{"formula": "CuPt-ordered Ga2AsSb", "sg": "R3m", "case": "(11-20) surface, 4.2 Å film", "xc": "PBE", "VBM depth below vacuum [eV]": 5.02}
{"formula": "tungsten hemiboride", "sg": "I4/mcm", "case": "neutral N interstitial defect, supercell size: 24 atoms, chemical potential limit: B-rich", "xc": "r²SCAN", "energy of formation [eV]": 2.57}
{"formula": "WMo2TiSe8", "sg": "P-6m2", "case": "neutral Se vacancy (site 4 of 4), 36-atom cell", "xc": "GFN1-xTB (tight binding)", "electronic density of states near the Fermi level (within about 0.4 eV) [states/eV per atom]": 0.340}
{"formula": "ReRu", "sg": "R3̄m", "case": "(112̄0) surface plane, film 9.5 angstroms in thickness", "xc": "PBEsol", "surface energy σ [J m⁻²]": 3.33}
{"formula": "GeSi2N4", "sg": "Pm", "xc": "HSE03", "calculated largest spacing between adjacent energy levels near the Fermi level [eV]": 4.984, "calculated ε(lowest unoccupied) − ε(highest occupied) [eV]": 4.984}
{"formula": "Mg₂PCl", "sg": "P3m1", "case": "(112̄0) surface plane, film 9.9 angstroms in thickness", "xc": "SevenNet-l3i5 (machine-learned potential)", "surface energy σ [J m⁻²]": 0.54}
{"formula": "PtPdSi₂", "sg": "Pmn2₁", "case": "(100) surface plane, film 7.1 angstroms in thickness", "xc": "PBE", "WF [eV]": 4.80}
{"formula": "GeSi₃", "sg": "Pmn2₁", "xc": "PET-OMAD-S (machine-learned potential)", "enthalpy of formation [eV atom⁻¹]": 0.01}
{"formula": "cobalt monogermanide", "case": "slab cut parallel to the (100) plane, ~11 Å thick, outermost Co replaced by Pt", "xc": "PBEsol", "electronic density of states near the Fermi level (within about 0.2 eV) [states/eV per atom]": 0.523}
{"formula": "Ta2VO6", "sg": "P42/mnm", "xc": "PBE", "largest local magnetic moment (spin contribution) [μB]": 2.297}
{"formula": "Hf₂SeS₃", "sg": "Cm", "xc": "LDA", "remark": "doubtful: it includes the strain energy of another functional's geometry", "ΔH_mix relative to HfS₂ (P3̄m1) and HfSe₂ (P3̄m1) [meV per atom]": 1.264}
{"formula": "NiGa2Se4", "sg": "I-42m", "case": "(101) surface, 9.8 Å film", "xc": "PBE", "net spin moment [Bohr magnetons per atom]": 0.29}
{"formula": "HfZrO4", "sg": "Pc", "case": "neutral O vacancy (site 4 of 4), 24-atom cell, from the pure elements", "xc": "PBEsol", "energy of formation [eV]": 6.18}
{"formula": "δ-TiH2", "sg": "Fm-3m", "case": "(110) surface, 4.7 Å film", "xc": "PET-MAD-S 1.6 (machine-learned potential)", "surface energy σ [J m⁻²]": 1.68}
{"formula": "TiFe", "sg": "Pm-3m", "case": "neutral Fe vacancy, 32-atom cell", "xc": "PBE", "electronic density of states near the Fermi level (within about 0.4 eV) [states/eV per atom]": 0.445}
{"formula": "NbWS₄", "sg": "P6̄m2", "case": "vanadium-on-Nb substitution, 1 out of 4", "xc": "HSE06", "largest local magnetic moment (spin contribution) [μB]": 1.345}
{"formula": "tantalum(V) oxide", "sg": "C2/m", "case": "P-on-O substitution (site 1 of 3), P doping level: 20%", "xc": "revPBE", "net magnetic moment of the simulation cell (spin only) [μB]": 0.957, "largest local magnetic moment (spin contribution) [μB]": 0.763}
{"formula": "orthorhombic platinum monosilicide", "case": "neutral vacancy on the Si sublattice, 32-atom host supercell", "xc": "r²SCAN", "electronic density of states near the Fermi level (within about 0.4 eV) [states/eV per atom]": 0.220}
{"formula": "vacancy-ordered double perovskite cesium hexachlorostannate(IV)", "sg": "Fm3̄m", "case": "(110) surface plane, film 7.3 angstroms in thickness", "xc": "vdW-DF-cx", "electron affinity χ [eV]": 4.22}
{"formula": "Li4PCl", "sg": "R-3m", "case": "(11-20) surface, 10.5 Å film", "xc": "PBEsol", "VBM depth below vacuum [eV]": 4.04}
{"formula": "In₂PSb", "sg": "R3̄m", "xc": "MACE-MPA-0 (machine-learned potential)", "enthalpy of formation [eV atom⁻¹]": 0.02}
{"formula": "Mg₂SO", "sg": "P4/mmm", "xc": "PBEsol", "volume per atom [Å³ per atom]": 13.8}
{"formula": "CsNa₃O₂", "sg": "C2/m", "xc": "MACE-MPA-0 (machine-learned potential)", "volume per atom [Å³ per atom]": 20.8}
{"formula": "CaMgC2N4", "sg": "C2/m", "xc": "PBEsol", "calculated band-gap energy [eV]": 3.50}
{"formula": "Ga₂NP", "sg": "P3m1", "xc": "PBEsol", "electronic density of states near the Fermi level (within about 0.4 eV) [states/eV per atom]": 0.071}
{"formula": "GeBiSbTe₄", "sg": "R3m", "xc": "LDA", "enthalpy of formation [eV atom⁻¹]": -0.12}
{"formula": "Ta₂NbTe₆", "sg": "C2/m", "case": "(010) surface plane, film 5.4 angstroms in thickness", "xc": "r²SCAN", "remark": "doubtful: it includes the strain energy of another functional's geometry", "surface energy σ [J m⁻²]": 0.45}
{"formula": "potassium metal", "sg": "Im3̄m", "case": "(110) surface plane, film 14.8 angstroms in thickness", "xc": "LDA", "remark": "doubtful: it includes the strain energy of another functional's geometry", "surface energy σ [J m⁻²]": 0.13, "measured": "K (Im-3m): mean surface energy 0.12 J/m²"}
{"formula": "TiTaSi2", "sg": "Immm", "case": "Sb substituting for Si, 1 in 16", "xc": "LAK", "electronic density of states near the Fermi level (within about 0.4 eV) [states/eV per atom]": 0.433}
{"formula": "KCrP₂S₇", "sg": "C2", "case": "As-on-S substitution (site 4 of 4), As doping level: 7.14%", "xc": "PBE", "net magnetic moment of the simulation cell (spin only) [μB]": 5, "largest local magnetic moment (spin contribution) [μB]": 2.590}
{"formula": "NiCu₃", "sg": "R3̄m", "case": "(112̄0) surface plane, film 7.5 angstroms in thickness", "xc": "PBE", "net spin moment [Bohr magnetons per atom]": 0.09}
{"formula": "HfNF", "sg": "P1̄", "xc": "PET-MAD-S 1.6 (machine-learned potential)", "Hill shear modulus [GPa]": 47.02, "aggregate Young's modulus Y (VRH) [GPa]": 124.1, "νH": 0.319, "polycrystalline longitudinal sound velocity [km s⁻¹]": 4.524, "shear sound speed (polycrystalline) [km s⁻¹]": 2.330, "Debye temperature from elastic constants [K]": 326.1}